At the DFT (r2SCAN) level, Hf₂RhGe₂ [P4/mbm] shows an optical reflectivity R at 450 nm of 50 %, an optical reflectivity R at 550 nm of 47 %, an optical reflectivity R at 633 nm of 49 % and an optical reflectivity R at 650 nm of 50 %.
At the r2SCAN+rVV10 level, TiNbSe₄ [P2/m] shows an optical reflectivity R at 450 nm of 26 %, an optical reflectivity R at 550 nm of 31 %, an optical reflectivity R at 633 nm of 43 % and an optical reflectivity R at 650 nm of 44 %.